Calculated properties

| formula | case | theory | substitution energy [eV] |
|---|---|---|---|
| 2H-TaSe2 | Ta-site Sc, 1 in every 8 substituted | rev-vdW-DF2 | -0.97 |